| crystal | case | theory | remark | result |
|---|---|---|---|---|
| gaseous InMe(OtBu)⁺ | singlet, cation of: (tert-butoxo)(methyl)indium | ωB97X-D3(BJ) | - | In partial atomic charge (Hirshfeld) 0.94 e; Hirshfeld (stockholder) charge of the coordinated methyl group 0.07 e; Hirshfeld charge of the tert-butoxy group -0.01 e |
| gaseous InCl2(NiPr2)⁻ | doublet, anion of: dichloro(diisopropylamido)indium | ωB97X-D3(BJ) | - | In partial atomic charge (Hirshfeld) 0.27 e; Hirshfeld charge on each Cl atom -0.42 e; Hirshfeld charge on the diisopropylamido ligand -0.43 e; Hirshfeld N$_α$ − N$_β$ for the In atom 0.64; Hirshfeld spin population on each Cl atom 0.09; Hirshfeld spin population on the diisopropylamido ligand 0.17 |
| gaseous InCl2(Me-amd)⁺ | doublet, cation of: dichloro(N,N'-dimethylacetamidinato)indium | ωB97X-D3(BJ) | - | In partial atomic charge (Hirshfeld) 0.68 e; Hirshfeld charge on each Cl atom -0.18 e; Hirshfeld charge on the N,N'-dimethylacetamidinato ligand 0.68 e; Hirshfeld N$_α$ − N$_β$ for the In atom 0.01; Hirshfeld spin population on each Cl atom 0.00; Hirshfeld spin population on the N,N'-dimethylacetamidinato ligand 0.99 |
| gaseous InMe(dmp)⁻ | singlet, anion of: (3-dimethylaminopropyl)(methyl)indium | ωB97X-D3(BJ) | - | In partial atomic charge (Hirshfeld) -0.16 e; Hirshfeld (stockholder) charge of the coordinated methyl group -0.42 e; Hirshfeld charge on the 3-dimethylaminopropyl ligand -0.42 e |
| gaseous InMe3(SMe2)⁺ | doublet, cation of: (dimethyl sulfide)trimethylindium | ωB97X-D3(BJ) | - | In partial atomic charge (Hirshfeld) 0.58 e; minimum Hirshfeld partial charge on any one CH3 ligand -0.08 e; most positive Hirshfeld charge of an individual coordinated methyl group 0.19 e; Hirshfeld charge on the dimethyl sulfide ligand 0.40 e; Hirshfeld N$_α$ − N$_β$ for the In atom 0.12; lowest Hirshfeld spin population among the CH3 ligands 0.04 |
| gaseous InCl2(OH)⁺ | doublet, cation of: dichloro(hydroxo)indium | ωB97X-D3(BJ) | - | In partial atomic charge (Hirshfeld) 0.88 e; Hirshfeld charge on each Cl atom -0.07 e; total Hirshfeld charge on the hydroxido ligand 0.25 e; Hirshfeld N$_α$ − N$_β$ for the In atom 0.01; Hirshfeld spin population on each Cl atom 0.01; sum of Hirshfeld spin populations on O and H of the hydroxo ligand 0.97 |
| gaseous InCl2(OMe)⁻ | doublet, anion of: dichloro(methoxo)indium | ωB97X-D3(BJ) | - | In partial atomic charge (Hirshfeld) 0.30 e; Hirshfeld charge on each Cl atom -0.42 e; charge on the MeO ligand from Hirshfeld population analysis -0.46 e; Hirshfeld N$_α$ − N$_β$ for the In atom 0.73; Hirshfeld spin population on each Cl atom 0.10; OCH3 group spin population (Hirshfeld) 0.08 |
| gaseous InH2(NHtBu)⁺ | doublet, cation of: (tert-butylamido)dihydridoindium | ωB97X-D3(BJ) | - | In partial atomic charge (Hirshfeld) 0.69 e; stockholder (Hirshfeld) charge on each H atom attached solely to the central In -0.07 e; Hirshfeld charge on the tert-butylamido ligand 0.46 e; Hirshfeld N$_α$ − N$_β$ for the In atom 0.02; Hirshfeld spin on each terminal H bound directly to the central In 0.01; Hirshfeld spin population on the tert-butylamido ligand 0.96 |
| gaseous InEt2Cl⁺ | doublet, cation of: chlorodiethylindium | ωB97X-D3(BJ) | - | In partial atomic charge (Hirshfeld) 0.75 e; least positive Hirshfeld charge on one ethyl ligand 0.11 e; most positive Hirshfeld charge on one ethyl ligand 0.29 e; Cl partial atomic charge (Hirshfeld) -0.15 e; Hirshfeld N$_α$ − N$_β$ for the In atom 0.13; lowest Hirshfeld spin population on one ethyl ligand 0.12 |
| gaseous InCl(OH)⁻ | singlet, anion of: chloro(hydroxo)indium | ωB97X-D3(BJ) | - | In partial atomic charge (Hirshfeld) -0.01 e; Cl partial atomic charge (Hirshfeld) -0.54 e; total Hirshfeld charge on the hydroxido ligand -0.46 e |
| gaseous InFBr⁺ | singlet, cation of: bromofluoroindium | ωB97X-D3(BJ) | - | In partial atomic charge (Hirshfeld) 1.12 e; F partial atomic charge (Hirshfeld) -0.23 e; Br partial atomic charge (Hirshfeld) 0.10 e |
| gaseous InMe(O2CH)⁺ | singlet, cation of: (formato)(methyl)indium | ωB97X-D3(BJ) | - | In partial atomic charge (Hirshfeld) 1.02 e; Hirshfeld (stockholder) charge of the coordinated methyl group 0.09 e; Hirshfeld charge on the formato ligand -0.10 e |
| gaseous InCl2(NMe2)⁻ | doublet, anion of: dichloro(dimethylamido)indium | ωB97X-D3(BJ) | - | In partial atomic charge (Hirshfeld) 0.26 e; Hirshfeld charge on each Cl atom -0.43 e; q$_{Hirshfeld}$(NMe2) -0.40 e; Hirshfeld N$_α$ − N$_β$ for the In atom 0.65; Hirshfeld spin population on each Cl atom 0.09; Hirshfeld spin population on the dimethylamido ligand 0.18 |
| gaseous InMe2(iPr) | name: isopropyldimethylindium | ωB97X-D3(BJ) | - | In partial atomic charge (Hirshfeld) 0.58 e; Hirshfeld charge q(CH3) of each methyl ligand -0.20 e; Hirshfeld partial charge of the i-Pr group -0.18 e |
| gaseous In(iPr)3⁺ | doublet, cation of: triisopropylindium | ωB97X-D3(BJ) | - | In partial atomic charge (Hirshfeld) 0.67 e; least positive Hirshfeld charge on one isopropyl ligand 0.03 e; most positive Hirshfeld charge on one isopropyl ligand 0.28 e; Hirshfeld N$_α$ − N$_β$ for the In atom 0.13; lowest Hirshfeld spin population on one isopropyl ligand 0.04; highest Hirshfeld spin population on one isopropyl ligand 0.79 |
| gaseous InMe(OH)2 | name: dihydroxo(methyl)indium | ωB97X-D3(BJ) | - | In partial atomic charge (Hirshfeld) 0.74 e; Hirshfeld (stockholder) charge of the coordinated methyl group -0.11 e; Hirshfeld charge on each OH ligand -0.31 e |
| gaseous InOI⁺ | doublet, rearranged, cation of: iodooxoindium | ωB97X-D3(BJ) | - | In partial atomic charge (Hirshfeld) 0.73 e; O partial atomic charge (Hirshfeld) -0.30 e; I partial atomic charge (Hirshfeld) 0.57 e; Hirshfeld N$_α$ − N$_β$ for the In atom 0.01; Hirshfeld N$_α$ − N$_β$ for the O atom 0.39; Hirshfeld N$_α$ − N$_β$ for the I atom 0.60 |
| gaseous InMe2(StBu)⁻ | doublet, anion of: (tert-butanethiolato)dimethylindium | ωB97X-D3(BJ) | - | In partial atomic charge (Hirshfeld) 0.14 e; Hirshfeld charge q(CH3) of each methyl ligand -0.33 e; Hirshfeld charge on the tert-butanethiolato ligand -0.47 e; Hirshfeld N$_α$ − N$_β$ for the In atom 0.69; lowest Hirshfeld spin population among the CH3 ligands 0.10; maximum Hirshfeld spin on an individual methyl ligand 0.11 |
| gaseous In(acac)3 | name: tris(acetylacetonato)indium | ωB97X-D3(BJ) | - | In partial atomic charge (Hirshfeld) 0.67 e; Hirshfeld charge on each acetylacetonato ligand -0.23 e |
| gaseous InCl2(NC4H8)⁺ | doublet, cation of: dichloro(pyrrolidino)indium | ωB97X-D3(BJ) | the ion is at best metastable | In partial atomic charge (Hirshfeld) 0.79 e; Hirshfeld charge on each Cl atom -0.14 e; Hirshfeld charge on the pyrrolidino ligand 0.49 e; Hirshfeld N$_α$ − N$_β$ for the In atom 0.03; Hirshfeld spin population on each Cl atom 0.00; Hirshfeld spin population on the pyrrolidino ligand 0.98 |
| gaseous InMe3(CO) | name: carbonyltrimethylindium | ωB97X-D3(BJ) | - | In partial atomic charge (Hirshfeld) 0.51 e; Hirshfeld charge q(CH3) of each methyl ligand -0.22 e; net Hirshfeld charge on coordinated CO 0.14 e |
| gaseous In(OMe) | name: methoxoindium | ωB97X-D3(BJ) | - | In partial atomic charge (Hirshfeld) 0.37 e; charge on the MeO ligand from Hirshfeld population analysis -0.37 e |
| gaseous InMe3(PH3)⁻ | doublet, in loosely held pieces, anion of: trimethyl(phosphine)indium | ωB97X-D3(BJ) | - | In partial atomic charge (Hirshfeld) 0.08 e; Hirshfeld N$_α$ − N$_β$ for the In atom 0.74 |
| gaseous InCl2(OCH2CF3) | name: dichloro(2,2,2-trifluoroethoxo)indium | ωB97X-D3(BJ) | - | In partial atomic charge (Hirshfeld) 0.68 e; algebraically smallest Hirshfeld charge of an individual chlorine atom -0.24 e; highest Hirshfeld charge on any Cl atom -0.22 e; Hirshfeld charge on the 2,2,2-trifluoroethoxo ligand -0.22 e |